Compound & Space group & System & Functional & Remark & Surface formation energy [J/m2] \\
\hline
AuIn(10-10) surface & #194 & 11.2-Å-thick slab & DFT (LDA) & doubtful: it includes the strain energy of another functional's geometry & 0.9 \\